compound	symmetry	system	theory	remark	result
orthorhombic TaRh	Pmma	-	DFT-HSE06	-	D(E) averaged from about 0.4 eV below to about 0.4 eV above E_F 0.651 states/eV per atom
monoclinic Hf5TiN6	P2/m	-	rev-vdW-DF2	-	D(E) averaged from about 0.4 eV below to about 0.4 eV above E_F 0.332 states/eV per atom
Co7Pt	Fm-3m	Cu substituting for Pt, 1 in 4	DFT-r2SCAN	-	D(E) averaged from about 0.4 eV below to about 0.4 eV above E_F 0.861 states/eV per atom; electron spin polarization in an energy window around E_F -70.95 %; net spin magnetisation per cell 53.86 μB; largest local magnetic moment (spin contribution) 1.980 μB
cubic PdBiSe	P2_13	-	v2-sregTM	-	D(E) averaged from about 0.4 eV below to about 0.4 eV above E_F 0.414 states/eV per atom
monoclinic CaPdIn4	P2_1/m	neutral missing Pd atom (v(Pd)), supercell of 24 atoms	DFT-HSE06	-	D(E) averaged from about 0.4 eV below to about 0.4 eV above E_F 0.334 states/eV per atom
orthorhombic MgCu2O3	Pmmn	Na-for-Cu substitution (Na(Cu)), 25% Na-doped	r2SCAN+D3(BJ)	-	D(E) averaged from about 0.4 eV below to about 0.4 eV above E_F 0.297 states/eV per atom
orthorhombic dimolybdenum carbide (Mo2C)	Pnnm	-	vdW-DF2	doubtful: the average over energy may be far from the value at the Fermi level itself, and can even change the other way	D(E) averaged from about 0.4 eV below to about 0.4 eV above E_F 0.610 states/eV per atom
tetragonal CrCoPt2	P4/mmm	-	DFT-HSE06	-	D(E) averaged from about 0.4 eV below to about 0.4 eV above E_F 0.478 states/eV per atom; electron spin polarization in an energy window around E_F 26.76 %; largest local magnetic moment (spin contribution) 3.478 μB
rhombohedral YbCo3	R-3m	Ru-for-Co substitution (Ru(Co)) (site 2 of 3), 11.1% Ru-doped	DFT-PBEsol	doubtful	D(E) averaged from about 0.4 eV below to about 0.4 eV above E_F 2.623 states/eV per atom; net spin magnetisation per cell 11.52 μB
rhombohedral Mn3FeS6	R-3	Ti-for-Mn substitution (Ti(Mn)) (site 1 of 2), substituted fraction x = 1/9	DFT-r2SCAN	-	D(E) averaged from about 0.4 eV below to about 0.4 eV above E_F 0.592 states/eV per atom; electron spin polarization in an energy window around E_F 28.21 %; net spin magnetisation per cell 41.48 μB; largest local magnetic moment (spin contribution) 4.018 μB
trigonal Pt3S2Se2Te2	P3m1	neutral Pt-on-Te antisite (Pt(Te)) (site 2 of 2), supercell of 36 atoms	SCAN	-	D(E) averaged from about 0.4 eV below to about 0.4 eV above E_F 0.231 states/eV per atom
orthorhombic Ag3In	Fmmm	-	DFT-PBEsol	doubtful	D(E) averaged from about 0.4 eV below to about 0.4 eV above E_F 0.320 states/eV per atom
rhombohedral Zr8C4N	R-3m	-	HISS	doubtful: the average over energy may be far from the value at the Fermi level itself, and can even change the other way	D(E) averaged from about 0.4 eV below to about 0.4 eV above E_F 0.257 states/eV per atom
L12 CrPt3	-	Au-for-Pt substitution (Au(Pt)), substituted fraction x = 1/24	DFT-HSE06	-	D(E) averaged from about 0.4 eV below to about 0.4 eV above E_F 0.688 states/eV per atom; electron spin polarization in an energy window around E_F 22.87 %; net spin magnetisation per cell 27.04 μB; largest local magnetic moment (spin contribution) 3.447 μB
orthorhombic TiIrSi	Pnma	-	DFT (LDA)	-	D(E) averaged from about 0.4 eV below to about 0.4 eV above E_F 0.657 states/eV per atom
SrRhCoSi2	I-4m2	Ge substituting for Si, 1 in 10	DFT-PBEsol	-	D(E) averaged from about 0.4 eV below to about 0.4 eV above E_F 0.451 states/eV per atom
Pt9CuZn2	P4/mmm	-	HISS	-	D(E) averaged from about 0.4 eV below to about 0.4 eV above E_F 0.578 states/eV per atom
Pt5Zn	P4/mmm	Ga substituting for Pt (site 2 of 3), 1 in 20	DFT-PBEsol	-	D(E) averaged from about 0.4 eV below to about 0.4 eV above E_F 0.957 states/eV per atom
trigonal Nb6InS8	P3	-	optB88-vdW	-	D(E) averaged from about 0.4 eV below to about 0.4 eV above E_F 0.334 states/eV per atom
Ni3Sn-type Ni3In	-	Mo-for-In substitution (Mo(In)), substituted fraction x = 1/6	DFT-r2SCAN	-	D(E) averaged from about 0.4 eV below to about 0.4 eV above E_F 1.014 states/eV per atom; electron spin polarization in an energy window around E_F -5.66 %; net spin magnetisation per cell 0.593 μB; largest local magnetic moment (spin contribution) 0.083 μB
trigonal Ba4Ir2O9	P-3m1	S-for-O substitution (S(O)) (5-fold site), substituted fraction x = 1/18	DFT-PBEsol	-	D(E) averaged from about 0.4 eV below to about 0.4 eV above E_F 0.519 states/eV per atom; electron spin polarization in an energy window around E_F -2.55 %; net spin magnetisation per cell 6.437 μB; largest local magnetic moment (spin contribution) 0.801 μB
hexagonal Ti6FeIn2	P-62m	neutral Fe-on-In antisite (Fe(In)), supercell of 27 atoms	DFT-HSE06	-	D(E) averaged from about 0.4 eV below to about 0.4 eV above E_F 0.756 states/eV per atom
rhombohedral Ti3Cu3S8	R-3m	neutral Ti-on-Cu antisite (Ti(Cu)) (4-fold site), supercell of 28 atoms	TASK	-	D(E) averaged from about 0.4 eV below to about 0.4 eV above E_F 0.430 states/eV per atom
tetragonal K2TiSnO6	P4mm	-	TASK	-	D(E) averaged from about 0.4 eV below to about 0.4 eV above E_F 0.424 states/eV per atom; electron spin polarization in an energy window around E_F -89.00 %; largest local magnetic moment (spin contribution) 0.493 μB
TiNi2Al3	P4/mmm	Ta substituting for Ti, 1 in 4	DFT-HSE06	-	D(E) averaged from about 0.4 eV below to about 0.4 eV above E_F 0.358 states/eV per atom
orthorhombic YCd3	Immm	-	SCAN+rVV10	-	D(E) averaged from about 0.4 eV below to about 0.4 eV above E_F 0.299 states/eV per atom
tetragonal CaY2AlO	P4/mmm	-	DFT (LDA)	-	D(E) averaged from about 0.4 eV below to about 0.4 eV above E_F 0.453 states/eV per atom
Ta4Al5	I4/mmm	-	DFT-HSE06	-	D(E) averaged from about 0.4 eV below to about 0.4 eV above E_F 0.310 states/eV per atom
monoclinic CaMg5AlGa	C2/c	-	DFT-r2SCAN	-	D(E) averaged from about 0.4 eV below to about 0.4 eV above E_F 0.355 states/eV per atom
Hf2NbMn8Al	P3m1	-	DFT-r2SCAN	doubtful	D(E) averaged from about 0.4 eV below to about 0.4 eV above E_F 0.852 states/eV per atom
A15 niobium-germanium	-	vanadium-for-Ge substitution, substituted fraction x = 1/8	DFT-HSE06	-	D(E) averaged from about 0.4 eV below to about 0.4 eV above E_F 0.802 states/eV per atom
cubic HfVMn4	F-43m	neutral missing Hf atom (Va(Hf)), supercell of 24 atoms	DFT-r2SCAN	doubtful	D(E) averaged from about 0.4 eV below to about 0.4 eV above E_F 0.934 states/eV per atom; electron spin polarization in an energy window around E_F 8.76 %; net spin magnetisation per cell 20.01 μB; largest local magnetic moment (spin contribution) 2.689 μB